1. AgBiSTe(100) surface (P4/nmm), 4.7 Å film: PBEsol calculated bandgap 0.5 eV
2. Ba4GaTaO8 (Cmmm): HSE06 calculated largest spacing between adjacent energy levels near the Fermi level 4.869 eV, calculated gap between the highest occupied and lowest unoccupied levels 4.869 eV
3. half-Heusler HfPbPt(110) surface, 4.5 Å film: vdW-DF-C09 (remark: doubtful: it includes the strain energy of another functional's geometry) surface energy σ 1.6 J/m²
4. LaYOs4 intermetallic (F-43m), Y-site Zr, 1 in 4: r2SCAN cell parameter a 7.624 angstrom, mean dopant-site bond length (CN = 16) 3.160 angstrom, volumetric strain based on volume per atom -0.745 %
5. RuRh2 (I4/mmm), (001) surface, 5.7 Å film: HSE06 D(E) averaged from about 0.2 eV below to about 0.2 eV above EF 0.838 states/eV per atom
6. HfZrS2Te2, neutral Te vacancy in a sheet, 36-atom cell: HSE06 (remark: doubtful) ionization energy 4.9 eV
7. Ag2Cu4Al intermetallic (R3m), Cu-site Ni (site 3 of 4), 25% Ni: PBEsol D(E) averaged from about 0.4 eV below to about 0.4 eV above EF 0.529 states/eV per atom, degree of spin polarisation around EF -11.07 %
8. cubic CsPbBr3 (Pm-3m): HSE06 calculated bandgap 2.3 eV
9. SrAuIn2Ge (I4mm), Hf substituting for Sr, 1 in 5: r2SCAN (remark: doubtful: it includes the strain energy of another functional's geometry) substitution energy E_sub 3.9 eV
10. Ba4Cl4Si (C2/m): r²SCAN+D3(BJ)-ATM calculated min. direct gap 0.492 eV
11. Fe2OsRuSn2Zr2 (P-42m): OFR2 (remark: doubtful: it includes the strain energy of another functional's geometry) enthalpy of formation -0.3 eV atom⁻¹
12. PtPdNi2 intermetallic, (11-20) surface slab, about 8 Å thick: r2SCAN work function φ 4.7 eV